At the DFT (r2SCAN) level, sodium bismuth sulfide [Cmmm] (remark: doubtful: it includes the strain energy of another functional's geometry) shows a ΔE vs. Fdd2 order of -9.071 meV atom⁻¹.